GaNa4I5 in I4/m by r2SCAN -> E_form -1.36 eV atom⁻¹